Calculated properties

the reaction HCOOH* → COOH* + H* on Mo(110) precovered with 10.7 F per nm², 1.12 nm² cell; optB88-vdW//rev-vdW-DF2 (remark: the same calculation in rev-vdW-DF2 missed its lab check on clean surfaces' barriers; the layer rearranges into a higher form than its reference, and a lower one may exist; the layer has a lower arrangement that the search missed; the barrier may be too high, as the path starts above the reactants' lowest state); activation energy from the adsorbed reactant: 0.51 eV; reverse barrier referenced to the products adsorbed separately: 1.03 eV
*CH₃ → *CH₂ + *H over Ru(0001); RPBE//rev-vdW-DF2; activation energy from the adsorbed reactant: 0.48 eV
Rh(CH₃C(O)CHC(CH₂)O)(acac)* → Rh(acac)* + CH₃C(O)CHC(CH₂)O* on the Rh(211) surface, acac: acetylacetonate; rev-vdW-DF2 (remark: this method missed its lab check); activation energy from the adsorbed reactant: 0.90 eV